First-principles data

| crystal | symmetry | theory | volume [Å³/atom] |
|---|---|---|---|
| NaBa2Th2Os6Si6 | I4/mmm | r²SCAN | 22.3 |
| Hf$_{2}$(CN$_{2}$)N$_{2}$ | P-3m1 | r²SCAN | 12.3 |